Within PET-OMAD-S (machine-learned potential), Pd₆MgIn (space group Cmmm) is found to have a shear modulus (Hill average) of 46.26 GPa, a Young's modulus (Hill average) of 126.1 GPa, a highest zone-centre vibration of the computed cell of 259.7 cm⁻¹, an energy of mixing from Pd3In and Pd3Mg in the I4/mmm structure of -0.019 meV/atom, a Poisson's ratio (Hill average) of 0.362 and a longitudinal speed of sound in a polycrystal of 4.511 km/s.

Within PET-OMAD-S (machine-learned potential), shandite-type Pd₃Tl₂S₂ is found to have a shear modulus (Hill average) of 21.71 GPa, a Young's modulus (Hill average) of 58.53 GPa, an elastic constant C11 of 92.70 GPa, an elastic constant C12 of 58.49 GPa, an elastic constant C13 of 43.78 GPa and an elastic constant C33 of 100.2 GPa.

NaAuC₂ (space group P4/mmm) was studied in HSEsol, where its shear modulus (Hill average) equals 26.09 GPa, its Young's modulus (Hill average) equals 67.04 GPa and its Poisson's ratio (Hill average) equals 0.285.

half-Heusler ZrNiGe (space group F-43m) was studied in HSE06 hybrid DFT, where its shear modulus (Hill average) equals 90.83 GPa, its Young's modulus (Hill average) equals 227.2 GPa, its elastic constant C11 equals 270.8 GPa, its elastic constant C12 equals 92.69 GPa, its elastic constant C44 equals 92.04 GPa and its Poisson's ratio (Hill average) equals 0.251.

Within SevenNet-0 (machine-learned potential), Ti₇WO₁₆ (space group P1) is found to have a shear modulus (Hill average) of 74.30 GPa, a Young's modulus (Hill average) of 192.8 GPa, a highest zone-centre vibration of the computed cell of 683.8 cm⁻¹, a Poisson's ratio (Hill average) of 0.298, a longitudinal speed of sound in a polycrystal of 6.962 km/s and a transverse speed of sound in a polycrystal of 3.737 km/s.

Within PET-MAD-S 1.6 (machine-learned potential), K₃AgF₄ (space group P6₃/mmc) is found to have a shear modulus (Hill average) of 17.61 GPa, a Young's modulus (Hill average) of 46.17 GPa, an elastic constant C11 of 58.59 GPa, an elastic constant C12 of 32.34 GPa, an elastic constant C13 of 27.08 GPa and an elastic constant C33 of 77.81 GPa.

Y₆Au₅Sn (space group Cmmm) was studied in PET-OMat-S (machine-learned potential), where its shear modulus (Hill average) equals 26.98 GPa, its Young's modulus (Hill average) equals 72.50 GPa, its Poisson's ratio (Hill average) equals 0.343, its longitudinal speed of sound in a polycrystal equals 3.462 km/s, its transverse speed of sound in a polycrystal equals 1.691 km/s and its elastic Debye temperature equals 196.0 K.

Within EAM (force field), Cu5Ag4 (space group I4/mmm) is found to have a shear modulus (Hill average) of 31.15 GPa, a Young's modulus (Hill average) of 85.70 GPa, an elastic constant C11 of 172.7 GPa, an elastic constant C12 of 67.24 GPa, an elastic constant C13 of 103.6 GPa and an elastic constant C33 of 138.1 GPa.

MgIrZn₂ (space group I4/mmm) was studied in MACE-MPA-0 (machine-learned potential), where its shear modulus (Hill average) equals 50.07 GPa, its Young's modulus (Hill average) equals 131.5 GPa, its elastic constant C11 equals 155.3 GPa, its elastic constant C12 equals 109.2 GPa, its elastic constant C13 equals 95.70 GPa and its elastic constant C33 equals 146.2 GPa.

Within PET-OMAD-S (machine-learned potential), Rb₂SrCr₂O₈ (space group R3̄m) is found to have a shear modulus (Hill average) of 13.02 GPa, a Young's modulus (Hill average) of 34.90 GPa, an elastic constant C11 of 53.20 GPa, an elastic constant C12 of 34.40 GPa, an elastic constant C13 of 23.15 GPa and an elastic constant C33 of 61.15 GPa.

La₃Au₂Si₄ (space group C2/m) was studied in PET-MAD-S 1.6 (machine-learned potential), where its shear modulus (Hill average) equals 40.27 GPa, its Young's modulus (Hill average) equals 103.1 GPa, its Poisson's ratio (Hill average) equals 0.280, its longitudinal speed of sound in a polycrystal equals 4.197 km/s, its transverse speed of sound in a polycrystal equals 2.321 km/s and its elastic Debye temperature equals 271.6 K.

ordered Y₂HfAs₁.₅P₁.₅ (space group Cm) was studied in PET-OMat-S (machine-learned potential), where its shear modulus (Hill average) equals 60.82 GPa, its Young's modulus (Hill average) equals 150.4 GPa, its highest zone-centre vibration of the computed cell equals 306.9 cm⁻¹, its energy of mixing from Y2HfP3 and Y2HfAs3 in the P-3m1 structure equals 8.397 meV/atom, its Poisson's ratio (Hill average) equals 0.236 and its longitudinal speed of sound in a polycrystal equals 5.196 km/s.

Ca5Zn4Ge (space group P4/mmm) was studied in PET-OMat-S (machine-learned potential), where its shear modulus (Hill average) equals 19.85 GPa, its Young's modulus (Hill average) equals 49.58 GPa, its elastic constant C11 equals 49.08 GPa, its elastic constant C12 equals 28.12 GPa, its elastic constant C13 equals 22.59 GPa and its elastic constant C33 equals 51.39 GPa.

Within PET-OMat-S (machine-learned potential), Ag₇Au₂ (space group C2/m) is found to have a shear modulus (Hill average) of 21.57 GPa, a Young's modulus (Hill average) of 60.22 GPa, a highest zone-centre vibration of the computed cell of 155.0 cm⁻¹, a Poisson's ratio (Hill average) of 0.396, a longitudinal speed of sound in a polycrystal of 3.248 km/s and a transverse speed of sound in a polycrystal of 1.347 km/s.

Within PET-OMat-S (machine-learned potential), Ni₂AuZn (space group Pmmn) is found to have a shear modulus (Hill average) of 40.15 GPa, a Young's modulus (Hill average) of 110.8 GPa, a Poisson's ratio (Hill average) of 0.380, a longitudinal speed of sound in a polycrystal of 4.173 km/s, a transverse speed of sound in a polycrystal of 1.837 km/s and an elastic Debye temperature of 260.9 K.

MgCd2ZnO4 (space group Cmmm) was studied in MACE-MPA-0 (machine-learned potential), where its shear modulus (Hill average) equals 42.15 GPa, its Young's modulus (Hill average) equals 112.5 GPa, its Poisson's ratio (Hill average) equals 0.334, its longitudinal speed of sound in a polycrystal equals 5.139 km/s, its transverse speed of sound in a polycrystal equals 2.564 km/s and its elastic Debye temperature equals 371.5 K.

Within MACE-MPA-0 (machine-learned potential), La4CuO7 (space group C2/m) is found to have a shear modulus (Hill average) of 48.31 GPa, a Young's modulus (Hill average) of 127.3 GPa and a Poisson's ratio (Hill average) of 0.317.

Within PET-OMat-S (machine-learned potential), Fe6CoPt (space group P4/mmm) is found to have a shear modulus (Hill average) of 71.53 GPa, a Young's modulus (Hill average) of 187.6 GPa, an elastic constant C11 of 281.6 GPa, an elastic constant C12 of 68.81 GPa, an elastic constant C13 of 143.9 GPa and an elastic constant C33 of 217.9 GPa.

Cd₃Hg₄STe₆ (space group Cm) was studied in PET-MAD-S 1.6 (machine-learned potential), where its shear modulus (Hill average) equals 12.99 GPa, its Young's modulus (Hill average) equals 35.20 GPa and its Poisson's ratio (Hill average) equals 0.355.

Within SevenNet-0 (machine-learned potential), Ca₃Ag₂Zn₇ (space group R3̄m) is found to have a shear modulus (Hill average) of 12.68 GPa, a Young's modulus (Hill average) of 35.10 GPa, an elastic constant C11 of 67.34 GPa, an elastic constant C12 of 40.87 GPa, an elastic constant C13 of 41.04 GPa and an elastic constant C33 of 73.66 GPa.

Within SevenNet-0 (machine-learned potential), CaRu2SO5 (space group Cm) is found to have a shear modulus (Hill average) of 25.29 GPa, a Young's modulus (Hill average) of 68.65 GPa, a highest zone-centre vibration of the computed cell of 520.5 cm⁻¹, a Poisson's ratio (Hill average) of 0.357, a longitudinal speed of sound in a polycrystal of 4.915 km/s and a transverse speed of sound in a polycrystal of 2.317 km/s.

Ta₄FeCo (space group I422) was studied in EAM (force field), where its shear modulus (Hill average) equals 49.67 GPa, its Young's modulus (Hill average) equals 134.7 GPa, its elastic constant C11 equals 223.6 GPa, its elastic constant C12 equals 169.7 GPa, its elastic constant C13 equals 114.1 GPa and its elastic constant C33 equals 188.8 GPa.

MgSiPAs (space group I2₁2₁2₁) was studied in PET-MAD-S 1.6 (machine-learned potential), where its shear modulus (Hill average) equals 33.97 GPa, its Young's modulus (Hill average) equals 87.03 GPa, its Poisson's ratio (Hill average) equals 0.281, its longitudinal speed of sound in a polycrystal equals 6.131 km/s, its transverse speed of sound in a polycrystal equals 3.385 km/s and its elastic Debye temperature equals 399.8 K.

Rb₂Mg₂BiAs (space group Imma) was studied in PET-OMat-S (machine-learned potential), where its shear modulus (Hill average) equals 11.93 GPa, its Young's modulus (Hill average) equals 29.12 GPa, its highest zone-centre vibration of the computed cell equals 265.3 cm⁻¹, its energy of mixing from RbMgAs and RbMgBi in the P4/nmm structure equals 16.20 meV/atom, its Poisson's ratio (Hill average) equals 0.220 and its longitudinal speed of sound in a polycrystal equals 2.840 km/s.